First-principles data

Compound  Case  Functional  Remark  Thermodynamic threshold energy at 0 K [eV]
gas-phase dissociative electron attachment e⁻ + CF3C≡CF → C3F3 + F⁻  parent molecule: tetrafluoropropyne  r2SCAN-D4//ωB97X-D3(BJ)  not checked against measurements  1.31
the gas-phase dissociative ionization e⁻ + Sc(vinyl)Cl2 → Sc(vinyl)Cl⁺ + Cl + 2 e⁻  -  PBE0-D3(BJ)//ωB97X-D3(BJ)  not checked against measurements  11.52
the gas-phase dissociative electron attachment e⁻ + NHBr2 → NHBr⁻ (as loosely held pieces) + Br  -  ωB97M-V//ωB97X-D3(BJ)  not checked against measurements  -0.02
electron-impact ion-pair formation from gas-phase W(CO)2(PH3) producing W(CO)2⁻ and PH3⁺  -  ωB97M-V//ωB97X-D3(BJ)  not checked against measurements; spin-contaminated  10.14
gas-phase electron–SiF3I collision process yielding the SiF2I⁺ fragment ion, a neutral F atom and 2 free electrons  -  B2GP-PLYP-D3(BJ)//ωB97X-D3(BJ)  not checked against measurements  14.75
gas-phase dissociative ionization e⁻ + SiH2(OMe)2 → SiH2(OMe) + OCH3⁺ (rearranged) + 2 e⁻  -  B2GP-PLYP-D3(BJ)//ωB97X-D3(BJ)  not checked against measurements  12.19
EI fragmentation IF + e⁻ → F⁺ + I + 2e⁻ in the gas phase  -  r2SCAN-D4//ωB97X-D3(BJ)  not checked against measurements  20.22
fragmentation of a free B(NH3) molecule into NH3⁺ + B⁻ by inelastic electron scattering  -  ωB97M-V//ωB97X-D3(BJ)  not checked against measurements; the neutral has a lower form  10.34
process ScO(OH)(g) + e⁻ → Sc(OH)(g) + O⁺(g) + 2e⁻  -  r2SCAN-D4//ωB97X-D3(BJ)  not checked against measurements  20.64
the gas-phase dissociative ionization e⁻ + GaCl3(PMe3) → GaCl3 + PMe3⁺ + 2 e⁻  -  B2GP-PLYP-D3(BJ)//ωB97X-D3(BJ)  not checked against measurements  9.35
gas-phase negative ion formation via e⁻ + SeOCl2 → SeCl2⁻ + O  -  B2GP-PLYP-D3(BJ)//ωB97X-D3(BJ)  not checked against measurements  1.20
gas-phase negative ion formation via e⁻ + ReO3(NH2) → ReO2(NH2)⁻ + O  -  B2GP-PLYP-D3(BJ)//ωB97X-D3(BJ)  not checked against measurements  4.61
gas-phase dissociative ionization e⁻ + Nb(NtBu)(NEt2)3 → Nb(NtBu)(NEt2)2⁺ (rearranged) + NEt2 + 2 e⁻  -  B2GP-PLYP-D3(BJ)//ωB97X-D3(BJ)  not checked against measurements  9.02
the gas-phase dissociative ionization e⁻ + ReO2F → ReO2 + F⁺ + 2 e⁻  -  PBE0-D3(BJ)//ωB97X-D3(BJ)  not checked against measurements  23.27
gas-phase ion-pair formation e⁻ + LaCl2(NHMe) → LaCl2⁻ + NHMe⁺ (rearranged) + e⁻  -  CCSD(T)//ωB97X-D3(BJ)  not checked against measurements  8.48
gas-phase dissociative electron attachment e⁻ + Mo(NtBu)2Cl → Mo(NtBu)2 + Cl⁻  -  r2SCAN-D4//ωB97X-D3(BJ)  not checked against measurements; a ground state's spin is unsure  1.25